With HISS, we obtain for Th2Se5 (space group Pbcn) (on the r2SCAN structure) a theoretical min. direct gap of 1.62 eV.